Calculated properties

Ru-site Ti in amorphous Ru46W28N26, mean across local environments, one per site by r²SCAN (remark: not checked against measurements; a learned potential made the glass; other atoms move most in some hops; some hops don't start from their lowest state; some hops differ from the host atom's; only 2 sites gave a value; sites were chosen for an easy hop of the host's atom) → activation energy of the vacancy hop relative to Ru's own (barrier difference less binding) -1.06 eV